Simulation summary

Formula & Case & Functional & Remark & Desorption energy of the etch product [eV] \\
\hline
clean monoclinic HfO₂(1̄11) surface & reaction Hf(acac)4* + 4 H* (on O) → Hf vacancy holding 4 H + Hf(acac)4(g) at a top Hf atom (originally bonded to 6 O), surface area of 1.31 nm² per cell & HSE06-D3(BJ)//r2SCAN+rVV10 & not checked against measurements; a state may be metastable; crowded by its periodic images & 4.39 \\
HfF4(100) & reaction Hf(tfac)2* + 2 F* → Hf vacancy + HfF2(tfac)2(g) (tfac = trifluoroacetylacetonate) at a top Hf atom (originally bonded to 6 F), 1.52 nm² cell & ωB97M-V//r2SCAN+rVV10 & not checked against measurements; a state may be metastable & 4.30 \\